{"formula": "HfCo6Ge4Si2", "sg": "P-6m2", "case": "-2% biaxial strain in the (11-20) plane", "xc": "DFT (r2SCAN)", "mean density of states in a window of roughly ±0.4 eV centred on EF [states/eV per atom]": 0.529, "total energy per atom referenced to zero strain [meV per atom]": 15.36, "mean biaxial stress (tension positive) [GPa]": -10.13}
{"formula": "Zr5AgSb3", "sg": "P63/mcm", "case": "+1.6% uniaxial strain along [11-20]", "xc": "DFT (PBE)", "mean density of states in a window of roughly ±0.4 eV centred on EF [states/eV per atom]": 0.666, "total energy per atom referenced to zero strain [meV per atom]": 2.821, "uniaxial stress (tension positive) [GPa]": 2.609}
{"formula": "TiMoN₂", "sg": "P3m1", "xc": "DFT (PBE)", "mean density of states in a window of roughly ±0.4 eV centred on EF [states/eV per atom]": 0.480, "spin polarization near the Fermi level [%]": 4.51, "largest single-site spin moment (m_max) [μB]": 0.367, "energy relative to the ordered P63/mmc structure [meV per atom]": -5.018}
{"formula": "Rb₄Au₇Sn₂", "sg": "R-3m", "case": "-0.75% [0001] uniaxial strain", "xc": "DFT (PBEsol)", "mean density of states in a window of roughly ±0.4 eV centred on EF [states/eV per atom]": 0.255, "total energy per atom referenced to zero strain [meV per atom]": 0.263, "uniaxial stress (tension positive) [GPa]": -0.328}